DFT results

molecular O2 at an interstitial site in a-InGaZnO4 with a reduced density of 5.24 g/cm³, at a void-edge site hosting molecular O2 (S = 1) at q = 0, neither O coordinated to a metal | r2SCAN meta-GGA (remark: a learned potential made the glass; not checked against measurements, and a related check on crystals missed; one site in one model) | (0/-2) level's depth below the conduction band minimum 0.10 eV | (0/-1) level's depth below the conduction band minimum 0.15 eV | (-1/-2) level's depth below the conduction band minimum 0.05 eV